First-principles data

Al2YLaO6 (P4/mmm), 2/2 SL | DFT-PBEsol | conduction-band effective mass 0.50 m_0